Within DFT (r2SCAN), LaAu3Al7 (R-3c) is found to have a 3p orbital population per Al atom (occupied states) of 2.2 and an EF-referenced center of mass of the occupied Al 3p partial DOS of -3.68 eV.